Q: What does PBEsol give for Cd4SiS6 (No. 9) (+5.4% shear deformation between [010] and [100])?
A: The mean electron mass is 0.18 electron masses.

Q: What does LDA give for K5AuPBi (No. 186)?
A: The mean electron mass is 0.21 electron masses.

Q: What does PBEsol give for octalithium stannate (No. 148) (-1% (10-10) biaxial strain)?
A: The mean electron mass is 0.61 electron masses.

Task: estimate the SCAN result for calcium cyanamide (No. 166) (uniaxial strain ε = +2.4% along [11-20]).
Answer: mean electron mass 0.59 electron masses

Task: estimate the PBEsol result for an ultrathin sheet of As2Sb2S3Te2Se.
Answer: mean electron mass 0.25 electron masses

Q: What does WC give for Rb2O6BrCl (No. 8)?
A: The mean electron mass is 0.83 electron masses.

Task: estimate the LDA result for Ca2SrSnF8 (No. 99).
Answer: mean electron mass 1.28 electron masses

Q: What does PBEsol give for ordered Ge0.25Si0.75O2 (No. 65) ((001)-plane biaxial strain: +3%, cell clamped out of plane)?
A: The mean electron mass is 0.38 electron masses.

Q: What does SCAN give for lanthanum niobate (No. 65)?
A: The mean electron mass is 0.81 electron masses.

Q: What does PBE give for Pb3ZrTi2O9 (Pm) (remark: doubtful)?
A: The mean electron mass is 0.97 electron masses.

Q: What does PBE give for β-lithium gallium oxide (+1% (010) biaxial strain)?
A: The mean electron mass is 0.40 electron masses.

Task: estimate the MS2 result for HfTeF2 (No. 123) (remark: doubtful: the gap is so narrow that the bands may be inverted).
Answer: mean electron mass 0.21 electron masses

Q: What does PBE+D3(BJ) give for demicheleite-(Br) (bismuth sulfide bromide) (-3% (100) biaxial strain)?
A: The mean electron mass is 0.30 electron masses.

Q: What does PBEsol give for Cs2HgSe (No. 225)?
A: The mean electron mass is 0.28 electron masses.

Task: estimate the r2SCAN result for alane (No. 167) (-0.8% (0001) biaxial strain).
Answer: mean electron mass 0.34 electron masses

Task: estimate the r2SCAN result for Mg3CdGe2Si2N8 (No. 1).
Answer: mean electron mass 0.30 electron masses